DFT results

| crystal | symmetry | method | result |
|---|---|---|---|
| Al2In3NAs4 | Cm | r²SCAN | mean nearest-neighbour (NN) separation for indium 2.376 Å; mean nearest-neighbour (NN) separation for aluminum 2.155 Å |
| Al2In2NPAs2 | Amm2 | r²SCAN | mean nearest-neighbour (NN) separation for indium 2.427 Å |